Simulation summary

When the ZrMn2 Laves phase (10-10) surface (4.2 Å thin film) is calculated with GGA-PBEsol, the magnetic moment per atom is 1.00 μB/atom.
We ran HSE on a 2D sheet of molysite (iron(III) chloride) [R-3] (3 ML) (remark: not the ground state) and found that its magnetic moment per atom is 1.25 μB/atom.